First-principles data

compound & symmetry & system & theory & remark & result \\
\hline
(11$\bar{2}$0) Pb$_{2}$SnSe$_{3}$ surface & No. 164 & film thickness 6.4 Å & MACE-MPA-0 (machine-learned potential) & - & surface energy σ 0.39 J m-2 \\
Zn2PI & R3m & sheet, 3 layers & HSE06+D3(BJ) & doubtful & E$_{vac}$ − E$_{VBM}$ 4.46 eV \\
TaTi$_{2}$Se$_{6}$ & - & substitutional phosphorus on the selenium site (P$_\text{Se}$) (next to 3 Ti) in a sheet, doped with 8.33% phosphorus & r2SCAN+SOC & - & mean density of states in a window of roughly ±0.4 eV centred on E$_{F}$ 0.357 states/eV per atom \\
Ru2GaBi & P21 & (001) surface, 5.1 Å film & PBE & doubtful: it includes the strain energy of another functional's geometry & surface energy σ 0.43 J m-2 \\